Computed values

Formula; Theory; Remark; Allen-Feldman thermal conductivity at 300 K [W/(m K)]; Thermal diffusivity at 300 K [mm²/s]
amorphous In64Ga36 oxide; r²SCAN+rVV10; "a learned potential made the glass; this method failed its lab check; its conductivities tend to be low"; 0.806; 0.318